We ran r²SCAN with spin–orbit coupling on LiZnRhF$_{6}$ (P4$_{2}$nm) and found that its spin-orbit-induced spin splitting in the valence band is 4 meV and its CB spin splitting is 0.00 meV.
When Cs$_{2}$SCl$_{4}$ (I4/mmm) is calculated with r²SCAN with spin–orbit coupling, the spin-orbit-induced spin splitting in the valence band is 0.00 meV, the spin-splitting coefficient α$_{VB}$ is 0.00 eV Å, the CB spin splitting is 0.00 meV and the SOC-induced spin-splitting parameter α (conduction band) is 0.00 eV Å.